When the aqueous cleavage of the Si-O bond of Si(OH)3-OSi(OH)F2 (a cluster model of SiO2) by F⁻ (3 further explicit waters, etchant at 1 mol/L, associative path) is calculated with r²SCAN-D4/SMD//B3LYP-D4 (remark: this method missed its lab check), the Gibbs energy barrier at 25 °C (largest rise from the reactants or any minimum reached first) is 41.6 kJ/mol and the log10 of the Eyring rate per bond in s⁻¹ (25 °C, 1 mol/L of etchant) is 5.5.

We ran LAK on r²SCAN geometries on a Zn atom (bonded to 5 O; 3.14 Å from the defect) at an O vacancy (charge 0; the missing O was bonded to 3 Ga; nearest metals Ga at 1.5 Å, Ga at 1.7 Å, Ga at 2.7 Å, Zn at 3.1 Å and Zn at 3.2 Å) in Ga-Zn-O in the amorphous phase (Ga:Zn at. ratio 1:1) (remark: such values missed their lab check; a learned potential made the glass) and found that its quadrupole coupling C_Q of ⁶⁷Zn is 12.9 MHz.

When the elementary step CH₂C* → CHC* + H* at the Ni/Si-terminated (111) surface of NiSi is calculated with rev-vdW-DF2 (remark: this method missed its lab check), the activation barrier from the adsorbed reactant is 1.58 eV.

When gaseous InCl(NH2) (name: amidochloroindium) is calculated with B2GP-PLYP-D3(BJ)//ωB97X-D3(BJ) (remark: not checked against measurements), the vertical ionization energy is 8.47 eV, the adiabatic ionization energy is 7.43 eV, the vertical electron affinity is 2.05 eV, the adiabatic electron affinity is 2.59 eV and the anion vertical detachment energy is 2.99 eV.

We ran RPBE//r²SCAN+rVV10 on the etch step (*N)2SiF2 + NH3(g) → (*N)SiF2(NH2) + *NH (NH3 breaking the Si-N back bond; once the site has reacted with 1 HF; the site also has a dative bond to *NH2) on β-Si3N4(0001) with 6.0 NH2 and 6.0 NH per nm² (1.50 nm² cell) (remark: not checked against measurements) and found that its adsorption energy before reaction (negative if bound) is -0.10 eV.

We ran r²SCAN+rVV10 on an isolated K atom on suspended single-layer h-BN containing a hexavacancy whose 6 edge atoms are each passivated by one H (at its landing site) and found that its Bader charge of K is 0.24 e, its Hirshfeld moment of K is 0.69 μB, its net spin moment is 1 μB and its shortest K-N distance is 3.16 Å.

We ran rev-vdW-DF2 on an ordered monolayer of the sulfonic acid C4H10O3S (R-SO3H → RSO3* + H*, R = butyl, H* on a surface anion) on bare α-Al2O3(0001) (3.41 molecules per nm², 2 per cell) (remark: this kind of calculation missed its lab check) and found that its monolayer thickness (from the uncoated surface's top atom to the molecules', not counting H) is 6.6 Å.

When the band of the Ge-H stretch of GeH bonded to two Ge and Si (one mode per cell) on H-terminated Si₀.₅Ge₀.₅(100)-(2×1) (one H per dimer atom) (1.2 nm² surface cell) is calculated with DFT-PBEsol (remark: one random arrangement of the alloy), the mean length of the stretching bonds is 1.548 Å.

When N at the Σ9 (221)[1-10] symmetric tilt grain boundary in fcc Rh (interstitial, 2.31 solute atoms per nm²) is calculated with PBEsol + Landauer transport (remark: the same calculation in r2SCAN missed its lab check on pure metals' clean boundaries; may not be converged), the specific resistance added to the clean boundary's is 0.067 fΩ m², the specific resistance is 0.474 fΩ m², the mean electron reflection probability is 51.5 % and the Landauer conductance per area is 1.087 ×10¹⁵ S/m².

We ran DFT-HSE06 on a Ga DB backed by three N atoms near the GaN(11̄00)/SiO₂ interface (depth in GaN = 0.7 Å, relative to interface 2) (remark: one site in one model; one charge is only metastable; this method failed its lab check on Si and SiC) and found that its transition level above valence band of GaN (0/-1) is 3.79 eV, its transition level below conduction band of GaN (0/-1) is -0.58 eV, its transition level above valence band of amorphous SiO2 (0/-1) is 5.06 eV and its transition level below conduction band of amorphous SiO2 (0/-1) is 2.42 eV.

When the aqueous reaction with reactants HF and InCl₂(SbH₂)(H₂O) and products InFCl₂(H₂O) and SbH₃ (undissociated solutes at 1 mol L⁻¹ in pure water, no explicit solvent molecules) is calculated with PBE0-D3(BJ)/SMD//B3LYP-D4 (remark: checked against only a few measurements; the continuum hydrates HF too weakly), the Gibbs energy of reaction at 25 °C is 44.8 kJ/mol.

We ran harmonic transition-state theory on r²SCAN+rVV10//rev-vdW-DF2 on the reaction Co(acac)* → Co(CH3C(O)CHC(CH2)O)* + H* on Si-terminated CoSi2(111) (acac: acetylacetonate) (remark: the same calculation in rev-vdW-DF2 missed its lab check on barriers) and found that its log10 of the forward rate constant in s⁻¹ (200 °C) is 3.1, its log10 of the forward rate constant in s⁻¹ (300 °C) is 4.8, its log10 of the forward rate constant in s⁻¹ (400 °C) is 5.9 and its log10 of the backward rate constant in s⁻¹ (300 °C, per site at unit coverages) is -0.9.

We ran HSE06+rVV10 on r²SCAN+rVV10 geometries on single Cu atom on a pristine 2D GaSe sheet, one monolayer thick and freestanding (remark: the same calculation in r2SCAN+rVV10 missed its lab check) and found that its binding energy (at its deepest site, against the free atom, positive if bound) is 1.41 eV and its energy relative to the free atom (at the transition state for passing through) is -0.34 eV.

When N on O's site in amorphous In-Ga-Zn oxide (In:Ga:Zn = 2:1:1) (at an O site originally bonded to Ga at 1.87 Å, In at 2.10 Å, In at 2.25 Å) is calculated with HSE06 (relaxed in HSE06) (remark: a learned potential made the glass; not checked against measurements, and a related check on crystals missed; one site in one model), the effective correlation energy U is -0.21 eV.

When the initial uptake of tetrakis(dimethylamido)hafnium after the inhibitor 2,2,6,6-tetramethyl-3,5-heptanedione (enol) (100 Pa; a layer with a one-molecule gap in each cell wherever it stays) on bare Cu(111) vs. a-SiO₂ (4.1 OH/nm²) (precursor pressure of 10 Pa) is calculated with transition-state theory on optB88-vdW//r²SCAN+rVV10 (no better than guessing on published processes) (remark: r2SCAN+rVV10 missed its lab check on sticking probabilities; first steps on ideal surfaces, not a film's selectivity; one patch of a glass that a learned potential made; the slab has a lower form; this approach missed its lab check on selectivity; uptake on Cu(111) may be too high; uptake on SiO2 is rough), the log10 of the uptake rate on Cu(111) over that on SiO2 (250 °C) is -2.5.

We ran r²SCAN with semicore states on a Zn atom (bonded to 5 O at 1.94 to 2.45 Å) in Ga-Zn-O in the amorphous phase (Ga:Zn at. ratio 1:2) (undefected host, quenched structure no. 1) (remark: such values missed their lab check; a learned potential made the glass) and found that its quadrupole coupling C_Q of ⁶⁷Zn is -13.4 MHz.

When copper diffusing by the vacancy mechanism in cubic NbC (Fm3̄m, cubic) (substituting for Nb, as a complex with a vacant Nb site) is calculated with HSE06 on r²SCAN geometries (remark: not checked against measurements; a hybrid on so coarse a k-mesh is unreliable in a metal; activation energies built on it missed their lab check), the migration barrier (in all three dimensions) is 3.79 eV.

We ran DFT-r2SCAN on an O atom (bonded to 4 Zn; 3.92 Å from the defect) at an O vacancy holding one H (charge +1; as H on metal; the missing O was bonded to 1 In and 3 Zn; nearest metals Zn at 1.7 Å, In at 2.2 Å, Zn at 2.4 Å, Zn at 2.5 Å and In at 3.3 Å) in In-Zn-O in the amorphous phase (In:Zn at. ratio 1:1) (remark: not checked against measurements; a learned potential made the glass; without the cell's charged background, about 0.2 eV higher per unit of positive charge; with the core hole its sign may differ) and found that its initial-state O 1s binding-energy shift (relative to its element's mean in the defect-free film) is -0.15 eV and its initial-state O 1s binding-energy shift (relative to the same atom without the defect) is 0.04 eV.

We ran harmonic transition-state theory on optB88-vdW//rev-vdW-DF2 on the reaction AlHCl* → AlCl* + H* on Ir(111) (remark: the same calculation in rev-vdW-DF2 missed its lab check on barriers) and found that its log10 of the backward rate constant in s⁻¹ (300 °C, per site at unit coverages) is 12.3.

We ran r²SCAN+rVV10//rev-vdW-DF2 on decomposition of surface-bound Ni(CO) to Ni* and CO* on Al/Ni-terminated NiAl (110) (remark: the same calculation in rev-vdW-DF2 missed its lab check) and found that its activation barrier from the adsorbed reactant is 0.65 eV.

We ran transition-state theory on rev-vdW-DF2//r²SCAN+rVV10 on the reaction SiHCl3(g) → SiHCl2* + Cl* (dissociative adsorption) at the two atoms of one dimer (bare Si and bare Si) on Si₀.₂₅Ge₀.₇₅(001)-(2×1):H, with the reaction site excluded from the H coverage (2.51 nm² supercell) (remark: r2SCAN+rVV10 missed its lab check on barriers; one random arrangement of the alloy) and found that its log10 of the rate of crossing the barrier in s⁻¹ (from the gas at 1 Torr, per free site, 300 °C) is 1.6, its log10 of the rate of crossing the barrier in s⁻¹ (from the gas at 1 Torr, per free site, 400 °C) is 1.5, its log10 of the rate of crossing the barrier in s⁻¹ (from the gas at 1 Torr, per free site, 500 °C) is 1.5, its log10 of the rate constant of crossing the barrier in s⁻¹ (from the adsorbed state, 300 °C) is 9.8, its log10 of the rate constant of crossing the barrier in s⁻¹ (from the adsorbed state, 400 °C) is 10.1 and its log10 of the rate constant of crossing the barrier in s⁻¹ (from the adsorbed state, 500 °C) is 10.3.

When the reaction Ru(MeCp)* + O* → Ru* + cyclo[C(CH3)(O)CHCHCHCH]* on Ru(0001) is calculated with harmonic transition-state theory on r²SCAN+rVV10//rev-vdW-DF2 (remark: the same calculation in rev-vdW-DF2 missed its lab check on barriers; only an estimate, as no saddle converged), the log10 of the forward rate constant in s⁻¹ (200 °C, per site at unit coverages) is -6.7, the log10 of the forward rate constant in s⁻¹ (300 °C, per site at unit coverages) is -3.6, the log10 of the forward rate constant in s⁻¹ (400 °C, per site at unit coverages) is -1.5 and the log10 of the backward rate constant in s⁻¹ (300 °C, per site at unit coverages) is 11.2.

We ran LAK + Landauer transport on the Σ49 (9-14)[11-2] symmetric tilt grain boundary in fcc Cu (remark: the same calculation in r2SCAN missed its lab check) and found that its specific resistance is 0.157 fΩ m², its mean electron reflection probability is 15.3 % and its Landauer conductance per area is 0.9721 ×10¹⁵ S/m².

We ran rev-vdW-DF2//PBE0-D3(BJ) on the gas-phase reaction CH3N(CH3)CHCHN(CH3)CH3 → CH3N(CH3)CHCHNCH3 + CH3 and found that its reaction enthalpy at 298 K is 230.0 kJ/mol.

We ran scalar-relativistic r²SCAN on a single gas-phase pair of neutral Ni and Ba atoms (most stable electronic state found within the spin-unrestricted approach) (remark: spin-contaminated, so the true ground state's may differ) and found that its net number of unpaired spins (0.6 Å apart) is 0.00.

We ran DFT-r2SCAN on Rh on Zr's site in monoclinic ZrO2 (P21/c) (charge -1, atom: O with 1 Rh at 1.99 Å and 2 Zr at 2.05 to 2.09 Å, 2.0 Å from the defect) and found that its Bader charge of O (ground state) is -1.15 e and its change in the Bader charge of O (from the perfect crystal) is 0.15 e.

When a single gas-phase pair of neutral Na and I atoms (for the lowest state found, signed by the polarity of the iodine end) is calculated with scalar-relativistic r²SCAN, the dipole moment (1.1 Å apart) is -1.62 D, the dipole moment (1.2 Å apart) is -2.12 D, the dipole moment (1.3 Å apart) is -2.70 D, the dipole moment (1.4 Å apart) is -3.40 D, the dipole moment (1.5 Å apart) is -4.16 D and the dipole moment (1.6 Å apart) is -4.88 D.

We ran binary-encounter-Bethe (BEB) theory on Hartree-Fock orbitals with an ωB97M-V threshold on gaseous Rh(PMe3) (name: (trimethylphosphine)rhodium) (remark: not checked against measurements; Hartree-Fock's electronic state may differ from DFT's) and found that its peak total electron-impact ionization cross section is 17.9 Å² and its electron energy at the peak of the ionization cross section is 71 eV.

We ran LC-ωPBE-D3(BJ)/SMD//B3LYP-D4 on the aqueous cleavage of the In-O bond of In(OH)2(H2O)-OSn(OH)3 (a cluster model of an oxide of In, Ga, Zn or Sn, such as IGZO or ITO) by water (3 further explicit waters, in pure water, hydrolysis) (remark: this method missed its lab check; the metal has fewer neighbors than in many solids, so may react far more easily than its film; the metal may hold too few waters; ωB97M-V's barriers on metals are below measured ones; forms with a further bridge, which can be much lower, were left out) and found that its Gibbs energy barrier at 25 °C (largest rise from the reactants or any minimum reached first) is 35.8 kJ/mol and its log10 of the Eyring rate per bond in s⁻¹ (25 °C, in pure water) is 6.5.

We ran DFT-r2SCAN on an O atom (bonded to 1 Ga and 3 Zn; 2.72 Å from the defect) at an O vacancy holding one H (charge +1; as H on metal; the missing O was bonded to 2 In and 2 Zn; nearest metals Zn at 1.8 Å, Zn at 1.8 Å, In at 2.6 Å, In at 2.7 Å and Ga at 2.8 Å) in amorphous InGaZnO4 (cooled at 270 K/ps) (remark: such values missed their lab check; a learned potential made the glass; the sign means little, as η is near 1) and found that its quadrupole coupling C_Q of ¹⁷O is -2.84 MHz and its field-gradient asymmetry η is 0.93.

When F solute atom at a CSL interface of Rh(111) and Ti(0001) (1 solute per 1.00 nm², 16:13 surface unit cell match, twist angle 13.9°, Ti strain 1.6% and 1.6%) is calculated with DFT-r2SCAN (remark: not checked against measurements; an idealized interface, with no sites tried inside the Ti; a lower structure may exist; the conductor would break within itself first), the free-surface segregation energy from a substitutional site in bulk Rh (negative if bound) (solute on the Rh fracture surface) is -3.73 eV.

When the reaction [C5H4N]* + Mo(CO)6 → [C5H4N]Mo(CO)5* + CO at a full inhibitor layer of pyridine (bound by pyridine → C5H4N* + ½ H2; 4.7 per nm²) on bare W(110) (1.48 nm² cell, gas at 10 Pa) is calculated with transition-state theory on optB88-vdW//r²SCAN+rVV10 (remark: not checked against measurements; a higher saddle may lie on the way; with estimated vibrations), the Arrhenius activation energy of the reaction from the adsorbed state (250 °C) is 3.14 eV, the log10 of the rate constant of the reaction from the adsorbed state in s⁻¹ (250 °C) is -20.3, the log10 of the reverse rate constant in s⁻¹ (250 °C) is 4.3 and the log10 of the reaction probability per collision (250 °C) is -32.6.